Task: estimate the DD-r²SCAN result for a fluorine–magnesium defect pair (F_O–Mg_Ti) in anatase titanium dioxide (No. 141) (global-minimum configuration found for each charge state) (remark: not checked against measurements).
Answer: minimum eigenvalue of the elastic dipole tensor P(q = -1), electron chemical potential at the VBM (positive for a defect that expands the host) 2.2 eV, intermediate principal double-force moment of the defect (elastic dipole, positive = expansive), charge -1, Fermi level at the top of the valence band 6.6 eV and largest principal value of the elastic dipole tensor in charge state -1 with the Fermi level at the VBM (positive for lattice expansion) 9.9 eV

Task: estimate the rev-vdW-DF2 result for Ni(PF3)3* → Ni(PF3)2* + PF3* on Si-terminated NiSi2(111) (remark: this method missed its lab check; the saddle has no imaginary mode on a rigid slab).
Answer: activation energy (Ea) relative to the adsorbed reactant state 0.12 eV

Task: estimate the B3LYP-D4/C-PCM result for the second TS in the aqueous Si-O bond-breaking reaction between H3PO4 and the Si(OH)2F-OSi(OH)3 cluster model of SiO2 (3 further explicit waters, etchant at 1 mol/L, associative path; at this point: H transfer).
Answer: d(Si–O) for the bond to the leaving group 1.835 Å and imag. freq. (abs. value) 562 cm-1

Task: estimate the r²SCAN+rVV10 result for single Al atom on freestanding 1H-WS2 monolayer with two adjacent S column vacancies (four S atoms missing) (as adsorbed) (remark: this method missed its lab check).
Answer: absolute out-of-plane displacement from the sheet mid-plane 2.03 Å